## the reaction cyclo[C(CF3)CHC(CF3)OSiO]* → SiOC(CF3)(CHC(CF3)(O))* on Cu(111)
optB88-vdW//rev-vdW-DF2 results
remark: the same calculation in rev-vdW-DF2 missed its lab check; only an estimate, as no saddle converged; the top lies below the separated reactants or products
ETS − EIS, with the adsorbed reactant as initial state: 0.85 eV

## reaction Ru(chd)(CO)3* → Ru(chd)(CO)2* + CO* on Ru(0001) precovered with 7.5 CO per nm², 1.59 nm² cell, chd: 1,3-cyclohexadiene
r2SCAN+rVV10//rev-vdW-DF2 results
remark: the same calculation in rev-vdW-DF2 missed its lab check on clean surfaces' barriers
ETS − EIS, with the adsorbed reactant as initial state: 0.32 eV
energy of the activated complex relative to the reactant in the gas phase: -3.69 eV
change in apparent activation energy relative to the clean surface, both measured from the gas phase: 0.47 eV

## HCHO* dissociation to CH2* + O* on the (110) face of Al-terminated D0₂₃ (ZrAl3-type) ZrAl3
optB88-vdW//rev-vdW-DF2 results
remark: the same calculation in rev-vdW-DF2 missed its lab check
ETS − EIS, with the adsorbed reactant as initial state: 0.57 eV
energy of the activated complex relative to the reactant in the gas phase: -1.37 eV

## bond scission step AlCl2* → AlCl* + Cl* on the Al/Co-terminated (110) facet of CoAl at an initial coverage of 5.5 P* per nm², periodic surface cell of 0.91 square nanometres
RPBE//rev-vdW-DF2 results
remark: the program warned about an electronic state; the saddle has no imaginary mode on a rigid slab; the surface itself rearranges
ETS − EIS, with the adsorbed reactant as initial state: 1.00 eV

## the reaction CCHCHC(O)CCHCHC* → CCHCHCO* + CCHCHC* on Pt(111)
r2SCAN+rVV10//rev-vdW-DF2 results
remark: the same calculation in rev-vdW-DF2 missed its lab check
ETS − EIS, with the adsorbed reactant as initial state: 0.86 eV

## SiH4* → SiH3* + H* elementary reaction on Si-terminated PtSi ((011) facet, axes b < a < c) with an F precoverage of 5.7 per nm², periodic surface cell of 1.58 square nanometres
RPBE//rev-vdW-DF2 results
remark: the surface itself rearranges; the layer rearranges into a lower form than its reference; it may split as it lands; the layer has a lower arrangement that the search missed; counts from the reactant's rearranged layer; the reactant is unbound in this method, so this means little
ETS − EIS, with the adsorbed reactant as initial state: 0.78 eV

## the reaction SiHI* → SiI* + H* on Mo/Si-terminated tetragonal MoSi2(110)
optB88-vdW//rev-vdW-DF2 results
remark: the same calculation in rev-vdW-DF2 missed its lab check; only an estimate, as no saddle converged; further bonds break past the saddle
ETS − EIS, with the adsorbed reactant as initial state: 0.02 eV

## the reaction Ni(CH3C(O)CHC(CH2)O)* → Ni* + CH3C(O)CHC(CH2)O* on Ni/Si-terminated NiSi(010) (axes b < a < c)
RPBE//rev-vdW-DF2 results
ETS − EIS, with the adsorbed reactant as initial state: 0.08 eV

## the reaction Al(C2H5)I* → AlI* + C2H5* on Al/Cu-terminated θ-CuAl2(101)
rev-vdW-DF2 results
remark: this method missed its lab check
ETS − EIS, with the adsorbed reactant as initial state: 0.79 eV

## the reaction CH3CH(CH3)OH* → CH3C(CH3)OH* + H* on Mo(110) precovered with 2.3 (EtCp) per nm², 1.75 nm² cell
rev-vdW-DF2 results
remark: this method missed its lab check on clean surfaces' barriers
ETS − EIS, with the adsorbed reactant as initial state: 1.26 eV
energy of the activated complex relative to the reactant in the gas phase: 0.64 eV

## SiCl3F(ads) → SiCl2F(ads) + Cl(ads) on clean Si-terminated ZrSi2(021), axes c < a < b
optB88-vdW//rev-vdW-DF2 results
remark: the same calculation in rev-vdW-DF2 missed its lab check; DFT didn't follow the whole path
ETS − EIS, with the adsorbed reactant as initial state: 0.27 eV
energy of the activated complex relative to the reactant in the gas phase: -0.19 eV

## the reaction Ir(MeCp)(chd)* → Ir(cyclo[CH2CHCHCHCHCH])(MeCp)* + H* on Ir(111) precovered with 5.6 CO per nm², 1.61 nm² cell, chd: 1,3-cyclohexadiene
RPBE//rev-vdW-DF2 results
remark: includes a transfer of charge that depends on the cell, and is probably overstated; the reactant is unbound in this method, so this means little
ETS − EIS, with the adsorbed reactant as initial state: 0.02 eV

## SiH2Cl2(ad) → SiH2Cl(ad) + Cl(ad) on Co/Si-terminated CoSi(100) precovered with 13.7 × 10¹⁴ Si atoms/cm², periodic surface cell of 1.17 square nanometres
rev-vdW-DF2 results
remark: this method missed its lab check on clean surfaces' barriers
ETS − EIS, with the adsorbed reactant as initial state: 0.62 eV
reverse barrier height, Eb,rev, from products at infinite separation on the surface: 1.65 eV
energy of the activated complex relative to the reactant in the gas phase: 0.21 eV

## Hf(NH2)Br3* dissociation to Hf(NH)Br3* + H* on the HfN(100) surface exposing both Hf and N
r2SCAN+rVV10//rev-vdW-DF2 results
remark: the same calculation in rev-vdW-DF2 missed its lab check
ETS − EIS, with the adsorbed reactant as initial state: 1.39 eV

## the reaction Al(CH3)2Cl* → Al(CH3)2* + Cl* on Al-terminated γ-TiAl(110) precovered with 17.5 Al per nm², 1.37 nm² cell
optB88-vdW//rev-vdW-DF2 results
remark: the same calculation in rev-vdW-DF2 missed its lab check on clean surfaces' barriers; an adsorbed state may be short-lived
ETS − EIS, with the adsorbed reactant as initial state: 0.32 eV

## the reaction AlH2(dmap)* → AlH2* + dmap* on Al-terminated NiAl(100), dmap: 1-dimethylamino-2-propoxide
r2SCAN+rVV10//rev-vdW-DF2 results
remark: the same calculation in rev-vdW-DF2 missed its lab check; only an estimate, as no saddle converged
ETS − EIS, with the adsorbed reactant as initial state: 1.98 eV
energy of the activated complex relative to the reactant in the gas phase: -1.69 eV

## MoF6* → MoF5* + F* on Si-terminated Mo3Si(110) with 14.8 F nm⁻² preadsorbed, periodic surface cell of 1.35 square nanometres
optB88-vdW//rev-vdW-DF2 results
remark: the same calculation in rev-vdW-DF2 missed its lab check on clean surfaces' barriers; the surface itself rearranges; the layer has a lower arrangement that the search missed; the saddle has no imaginary mode on a rigid slab; the layer rearranges into a higher form than its reference, and a lower one may exist; may include a further rebuilding of the surface
ETS − EIS, with the adsorbed reactant as initial state: 0.51 eV

## PFO* dissociation to PF* + O* at the (0001) surface of cobalt
RPBE//rev-vdW-DF2 results
ETS − EIS, with the adsorbed reactant as initial state: 0.93 eV

## the reaction cyclo[CH(SiI)CHCHCHCH]* → cyclo[CH(Si)CHCHCHCH]* + I* on Si-terminated C49-TiSi2(021) (axes a < c < b)
rev-vdW-DF2 results
remark: this method missed its lab check; the barrier may be too low, as DFT didn't follow the whole path
ETS − EIS, with the adsorbed reactant as initial state: 0.34 eV

## reaction CN* → C* + N* on Sc/Si-terminated ScSi(010) (axes c < a < b)
RPBE//rev-vdW-DF2 results
ETS − EIS, with the adsorbed reactant as initial state: 2.25 eV

## the reaction CCCHCHCC* → CHCHCC* + C2* on Si/Ti-terminated Ti5Si3(0001)
rev-vdW-DF2 results
remark: this method missed its lab check; the program warned about an electronic state
ETS − EIS, with the adsorbed reactant as initial state: 1.09 eV

## C2H2* dissociation to CHC* + H* on the CoSi2(110) surface exposing both Co and Si
optB88-vdW//rev-vdW-DF2 results
remark: the same calculation in rev-vdW-DF2 missed its lab check
ETS − EIS, with the adsorbed reactant as initial state: 1.93 eV
energy of the activated complex relative to the reactant in the gas phase: -0.63 eV

## reaction Al(C2H5)2(EtCp)* → Al(C2H5)2* + (EtCp)* on Al/Ir-terminated IrAl(110)
optB88-vdW//rev-vdW-DF2 results
remark: the same calculation in rev-vdW-DF2 missed its lab check; an adsorbate's ring lies on the surface, and has nearly left its metal
ETS − EIS, with the adsorbed reactant as initial state: 0.64 eV

## the reaction Ti(CH3CH(CH3)O)* → TiO* + CH3CHCH3* on N/Ti-terminated TiN(100)
RPBE//rev-vdW-DF2 results
ETS − EIS, with the adsorbed reactant as initial state: 0.89 eV

## reaction TaH3Cp2* → TaH3(Cp)* + (Cp)* on N-terminated ε-TaN(10-11)
rev-vdW-DF2 results
remark: this method missed its lab check; an adsorbate's ring lies on the surface, and has nearly left its metal; it probably has a faster way to split
ETS − EIS, with the adsorbed reactant as initial state: 0.54 eV

## the reaction Ti(CH3)Cp2* → TiCp2* + CH3* on Si-terminated TiSi(210) (axes b < c < a)
rev-vdW-DF2 results
remark: this method missed its lab check; the surface itself rearranges; only an estimate, as no saddle converged
ETS − EIS, with the adsorbed reactant as initial state: 0.74 eV

## CH2OH* fragmentation step giving CH2* + OH* on an Rh(100) slab
r2SCAN+rVV10//rev-vdW-DF2 results
remark: the same calculation in rev-vdW-DF2 missed its lab check
ETS − EIS, with the adsorbed reactant as initial state: 0.53 eV

## the reaction Al(CH3)2Cl* → Al(CH3)2* + Cl* on Al-terminated Al3Ta(110) precovered with 3.6 N(CH3)2 per nm², 1.4 nm² cell
rev-vdW-DF2 results
remark: this method missed its lab check on clean surfaces' barriers; the layer rearranges into a higher form than its reference, and a lower one may exist
ETS − EIS, with the adsorbed reactant as initial state: 0.60 eV
energy of the activated complex relative to the reactant in the gas phase: -0.09 eV

## Al(N(CH3)2)3* → Al(N(CH3)2)2* + N(CH3)2* on the mixed Al/Sc-terminated (111) surface of Al3Sc with 6.9 Cl/nm² preadsorbed, periodic surface cell of 2.03 square nanometres
RPBE//rev-vdW-DF2 results
remark: the layer rearranges into a higher form than its reference, and a lower one may exist; the reactant is unbound in this method, so this means little
ETS − EIS, with the adsorbed reactant as initial state: 0.62 eV

## AlH2(N(CH3)2)(ads) → AlH(N(CH3)2)(ads) + H(ads) on RuAl(110) (Al/Ru-terminated)
rev-vdW-DF2 results
remark: this method missed its lab check; the top lies below the separated reactants or products
ETS − EIS, with the adsorbed reactant as initial state: 0.04 eV
energy of the activated complex relative to the reactant in the gas phase: -3.78 eV

## RhF6* scission to RhF5* + F* on Si-terminated RhSi (011) (MnP structure type, axis convention b < a < c) precovered by 7.6 Cl nm⁻², periodic surface cell of 1.58 square nanometres
rev-vdW-DF2 results
remark: this method missed its lab check on clean surfaces' barriers; the layer rearranges into a higher form than its reference, and a lower one may exist; an adsorbed state may be short-lived; it may split as it lands
ETS − EIS, with the adsorbed reactant as initial state: 0.24 eV